Simulation summary

With SOGGA, we obtain for SnZrCl6 (R-3) a static dielectric constant ε0 of 36.3.

Calculations on Na2CdSnO4 (I-4) with r2SCAN yield a static dielectric constant ε0 of 6.5.

With PBEsol, we obtain for BaLaZnNbO6 (P1) a static dielectric constant ε0 of 36.8.

With PBEsol, we obtain for MgB2GeN4 (I-42m) (at 16 GPa) a static dielectric constant ε0 of 10.1.